Calculated properties

SeV [P6₃/mmc, hexagonal], uniaxial [1-100] strain of +2.4% by r²SCAN (remark: not the ground state) → total magnetic moment per atom 1.49 μB/atom
L12 InNi₃, AFM, alternating (111) planes by TM → total magnetic moment per atom 0.00 μB/atom
Ag₂GeNiSe₄ [I-4, tetragonal], AFM, alternating (110) planes by GGA-PBEsol (remark: doubtful) → total magnetic moment per atom 0.04 μB/atom
CoCu₆Ni [P-6m2, hexagonal] by PBEsol+SOC → total magnetic moment per atom 0.20 μB/atom
Hf8FeCoZn2 [I4/mmm] by r²SCAN → total magnetic moment per atom 0.11 μB/atom
Hf4Fe3Pt [Pmmm] by LDA → total magnetic moment per atom 0.20 μB/atom
AgCr₄Te₈Zn [F-43m, cubic] by r²SCAN+rVV10 → total magnetic moment per atom 0.82 μB/atom
GaPtU [P-62m, hexagonal] by HSE → total magnetic moment per atom 0.72 μB/atom; vs experiment: saturation moment per atom 0.4 μB (Fe2P type, polycrystal, 4.2 K, spontaneous moment)
F₆MoPb [P312, trigonal], uniaxial [0001] strain of -1.5% by GGA-PBEsol → total magnetic moment per atom 0.25 μB/atom
Co3PdNi4 [Cm] by HSE → total magnetic moment per atom 1.22 μB/atom
O₈U₃ [Cmmm, orthorhombic], initial structure: C222 by HSE → total magnetic moment per atom 0.18 μB/atom
MgNi₂O₃ [Cmmm, orthorhombic], in the MgCu₂O₃ lattice by HSE (remark: doubtful: the run may have ended in a false, metastable or unconverged electronic or spin state) → total magnetic moment per atom 0.00 μB/atom
zircon-type GdO₄V, +1.5% isotropic strain within the (100) plane by GGA-PBEsol → total magnetic moment per atom 1.17 μB/atom
Co₂NiRu [Cm, monoclinic], +1.5% [100]/[010] shear strain by GGA-PBEsol → total magnetic moment per atom 0.73 μB/atom
Mn₂Ni₂PdPt [P4/mmm, tetragonal], under 4 GPa pressure by vdW-DF-cx → total magnetic moment per atom 1.46 μB/atom
CrCuO₄ [Cmcm, orthorhombic] by HSE → total magnetic moment per atom 0.17 μB/atom
Al₂CoCu [P4/mmm, tetragonal], in the RuCuAl₂ lattice by BEEF-vdW → total magnetic moment per atom 0.17 μB/atom
Pt₃Se₅Te₃V [P3m1, trigonal] by rVV10 → total magnetic moment per atom 0.13 μB/atom
Co₆TaTi [Pmm2, orthorhombic], +1% isotropic strain within the (001) plane by GGA-PBEsol → total magnetic moment per atom 0.57 μB/atom
TiCu2Al [P4/mmm] by r²SCAN+SOC → total magnetic moment per atom 0.23 μB/atom
BaOsF6 [R-3m] by AM05 → total magnetic moment per atom 0.25 μB/atom
Co₅Ir [P4/mmm, tetragonal], -0.5% isotropic strain within the (001) plane by OFR2 → total magnetic moment per atom 1.36 μB/atom
AlAuCo [F-43m, cubic] by SOGGA (remark: not the ground state) → total magnetic moment per atom 0.47 μB/atom
L21 AlCo₂Nb, ε = -1.5% along [001], all other strain components zero by r²SCAN → total magnetic moment per atom 0.50 μB/atom; vs experiment: unstrained AlCo2Nb (Fm-3m): saturation moment per atom 0.338 μB (at 4.2 or 5 K)